Calculated properties

Crystal & Symmetry & Method & Optical dielectric constant & Refractive index & Birefringence magnitude & Reflectance R (hν < E$_g$) & Electronic polarizability [Å³ per formula unit] \\
\hline
MgPtB$_2$O$_6$ & R$\bar{3}$ & HSE06 & 4.03 & 2.01 & 0.278 & 0.112 & 11.1 \\